Calculated properties

At the HSE12s level, F substituting for O in La5Si3O (Fmmm) (1 in 4) (remark: doubtful: the cells may differ in a second way, such as a distortion that only some of them made, so their differences needn't come from the stated change) shows an electronic DOS in a window of about ±0.4 eV centered on the Fermi energy of 0.686 states/eV per atom.
According to HSE06 hybrid DFT, a neutral vacancy on the platinum sublattice (V_Pt) (site 2 of 4) in Hf₂Pt₉Ta (P4/mmm, #123) (24-atom cell) has an electronic DOS in a window of about ±0.4 eV centered on the Fermi energy of 0.454 states/eV per atom.
At the DFT (PBEsol) level, GeLa₂OSnY₂ (Cmcm, #63) shows an electronic DOS in a window of about ±0.4 eV centered on the Fermi energy of 0.778 states/eV per atom and a mixing energy relative to La₂Y₂Sn₂O and La₂Y₂Ge₂O in the I4/mmm structure of 11.72 meV atom⁻¹.
At the HSE06 hybrid DFT level, ClO₄Sb₂Yb (P4/mmm, #123) shows an electronic DOS in a window of about ±0.4 eV centered on the Fermi energy of 0.267 states/eV per atom.
According to SCAN+rVV10, AlNiSn (F4̄3m, #216) has an electronic DOS in a window of about ±0.4 eV centered on the Fermi energy of 0.318 states/eV per atom.
At the HSE06 hybrid DFT level, strontium replacing barium (Sr_Ba) in Ba₂Ge₄IrPt₃ (P4̄m2, #115) (1 in 8) shows an electronic DOS in a window of about ±0.4 eV centered on the Fermi energy of 0.405 states/eV per atom.
According to DFT (PBEsol), AgCuFe₂O₄ (P6̄m2, #187) (remark: doubtful: it relaxed to a cell whose proportions differ from the given one's by over 8%) has an electronic DOS in a window of about ±0.4 eV centered on the Fermi energy of 0.645 states/eV per atom, a degree of spin polarisation around E_F of -83.32 % and a largest local spin magnetic moment μ_spin of 0.980 μB.
At the DFT (PBEsol) level, vanadium replacing titanium (site 1 of 2) in Ni₁₃Ti₃ (P6̄m2, #187) (16.7% V) (remark: doubtful) shows an electronic DOS in a window of about ±0.4 eV centered on the Fermi energy of 1.067 states/eV per atom, a net spin magnetisation per cell of 3.799 μB and a largest local spin magnetic moment μ_spin of 0.560 μB.
At the HISS level, Hf₁₄Si₉Sr (Cm, #8) (close pair) shows an electronic DOS in a window of about ±0.4 eV centered on the Fermi energy of 0.377 states/eV per atom.
At the optB88-vdW level, a neutral vacancy on the gold sublattice (V_Au) (site 4 of 5) in Au₇Sr₂Zn (P4̄m2, #115) (30-atom cell) shows an electronic DOS in a window of about ±0.4 eV centered on the Fermi energy of 0.383 states/eV per atom.
At the DFT (PBEsol) level, P₂Rh₅Sc₂ (P4/mmm, #123) shows an electronic DOS in a window of about ±0.4 eV centered on the Fermi energy of 0.518 states/eV per atom.
At the HSE06 hybrid DFT level, a neutral Si vacancy (next to 3 Ni and 6 Ta) in TaNiSi (P-62m) (27-atom cell) shows an electronic DOS in a window of about ±0.4 eV centered on the Fermi energy of 0.433 states/eV per atom.